DFT results

## Sr₂AgZn in Amm2
rev-vdW-DF2 results
volume per atom: 31 Å³/atom

## CaIn₂SnO₆ in R3, at a pressure of 9 GPa
HSE06 results
volume per atom: 12 Å³/atom

## TlMgAlCl6 in P312
PBEsol results
volume per atom: 27 Å³/atom

## chalcopyrite magnesium silicon arsenide
HSE06 results
volume per atom: 23 Å³/atom